Simulation summary

When monoclinic K3TaSe3S [Cm, no. 8] is calculated with HSE, the average nearest-neighbor distance at the 4-coordinate K site is 3.378 Å.